Compound	Case	Functional	Remark	¹⁷O quadrupole coupling constant (C_Q) [MHz]
amorphous 3:2:1 indium-gallium-zinc oxide	O atom (bonded to 2 In and 1 Ga; 3.78 Å from the defect) at an O vacancy (charge 0; the missing O was bonded to 2 In, 1 Ga and 1 Zn; nearest metals In at 1.7 Å, Ga at 1.8 Å, Zn at 2.2 Å, In at 2.4 Å and In at 3.4 Å)	LAK on r2SCAN geometries	such values missed their lab check; a learned potential made the glass	4.45